LAK predicts that O4ScTa (C2/c) has a computed minimum vertical band gap of 4.554 eV.
WC gives α-Ge3N4 a computed minimum vertical band gap of 2.231 eV.
MACE-MPA-0 (machine-learned potential) gives Ge5Sn3 (P-43m) a VRH shear modulus G of 21.57 GPa, an E_VRH of 56.98 GPa, an elastic stiffness coefficient c11 of 72.43 GPa, an elastic stiffness coefficient c12 of 43.14 GPa, an elastic stiffness coefficient c44 of 27.97 GPa and a ν (Hill average) of 0.321.
GGA-PBE gives BaSrHf2O6 (P4/mmm) a computed band-gap energy of 3.73 eV.
MACE-MPA-0 (machine-learned potential) predicts that Al3Ga2InP6 (Pm) (remark: without LO-TO splitting) has a maximum zone-center phonon frequency (no LO-TO splitting) of 426 cm-1.
PET-OMAD-S (machine-learned potential) predicts that Sc3InYN5 (I4mm) has an atomic volume of 12.1 Å^3/atom.
GGA-PBEsol predicts that rock-salt SeSn (Fm-3m) (biaxial ε∥ = +1.6%, (001) plane) has a lowest q = 0 optical phonon frequency ν_opt (minus sign if imaginary) of -28.71 cm-1.
GGA-PBE predicts that Hf2Li6O7 (C2/c) (biaxial ε∥ = +1.5%, (001) plane) has a longest Li–neighbour distance in the first coordination sphere of 2.358 Å and a lattice strain perpendicular to the (001) planes of -0.763 %.
LDA gives AsIn3P2 (Imm2) an atomic volume of 25.8 Å^3/atom.
GGA-PBE predicts that InN2Sc (P-3m1) ([0001] axis strained uniaxially by +1.2%) has an E_strain of 1.698 meV per atom and a σ_uniaxial (tensile > 0) of 3.880 GPa.
GGA-PBEsol gives Cd4SSe2Te (P3m1) (biaxial ε∥ = -1%, (0001) plane) an a of 4.288 Å, a c lattice constant of 14.30 Å, a calculated density of 5.596 g/cm^3, a mean distance to the closest neighbouring atom of 2.610 Å, a distance from selenium to the closest atom in its first coordination shell of 2.618 Å and a longest Se–neighbour distance in the first coordination sphere of 2.647 Å.
GGA-PBEsol gives O4RuTi (Pmn21) (remark: doubtful) a near-Fermi-level density of states (DOS, window half-width ≈ 0.4 eV) of 0.427 states/eV per atom and a spin polarization around the Fermi energy of -5.08 %.
PBE+D3(BJ) predicts that Mo3S5Se3W (Cm) (biaxial ε∥ = +0.8%, (100) plane) has a hole effective mass (harmonic mean over directions) of 0.736 m₀, an E_strain of 1.853 meV per atom and an average in-plane normal stress (+ tensile, − compressive) of 2.019 GPa.
rSCAN predicts that tetragonal Si3Ta5 (biaxial ε∥ = +1.6%, (001) plane) has a near-Fermi-level density of states (DOS, window half-width ≈ 0.4 eV) of 0.357 states/eV per atom.
r²SCAN gives NiRhRu2 (P2/m) (pressurized to 5 GPa) an atomic volume of 12.7 Å^3/atom.
PET-OMat-S (machine-learned potential) gives rock-salt CrN (remark: not the ground state) a polycrystalline longitudinal sound velocity of 7.827 km s⁻¹, a transverse sound velocity vt of the polycrystalline aggregate of 4.672 km s⁻¹ and a Debye temperature derived from elastic moduli of 745.9 K.
rev-vdW-DF2 predicts that Bi2GeSnTe5 (R3m) (strained +4.5% in shear between [1-100] and [0001]) has an E_strain of 0.768 meV per atom and a σ_shear of -0.031 GPa.
GGA-PBE predicts that MgO4Se (Cmcm) (+3% equibiaxial strain in (001), other strain components zero) has an E_strain of 11.61 meV per atom and an average in-plane normal stress (+ tensile, − compressive) of 4.854 GPa.
PET-OMat-S+D3(BJ) (machine-learned potential) predicts that SeTeW (P63mc) (biaxial ε∥ = +0.75%, (0001) plane) has an E_strain of 1.467 meV per atom and an average in-plane normal stress (+ tensile, − compressive) of 1.406 GPa.
GGA-PBEsol predicts that AgF6PdRb2 (I4/mmm) ([001] axis strained by -3%, remaining dimensions unchanged) has a near-Fermi-level density of states (DOS, window half-width ≈ 0.2 eV) of 0.369 states/eV per atom, an E_strain of 4.242 meV per atom and a σ_uniaxial (tensile > 0) of -3.227 GPa.
SevenNet-0 (machine-learned potential) predicts that Al2C3Hf5 (R-3m) has a bulk modulus B of 147 GPa.
HSE06 predicts that HgSe2Sn (Cm) has a computed band-gap energy of 0.49 eV.
MACE-MPA-0+D3(BJ) (machine-learned potential) gives Sn4Se5S3 (Cm) an atomic volume of 24.3 Å^3/atom.
GGA-PBEsol predicts that PbHg5S2Se4 (Cm) (on the lattice of PbCd5S2Se4) has a mean distance to the closest neighbouring atom of 2.602 Å and an average distance from the Hg site to its 4 nearest neighbors of 2.617 Å.